Computed values

formula, symmetry, system, method, remark, result
trigonal CrMo₂S₂Se₄, P3m1, "Sb-for-Se substitution (Sb_Se) (site 2 of 4), substitution level 1/16", rVV10, doubtful, substitution energy 1.71 eV
IrBiP, P21/c, -, PET-OMat-S (machine-learned potential), -, wavenumber of the lowest-lying optical phonon at the Brillouin zone centre (negative if imaginary) 67.93 cm^-1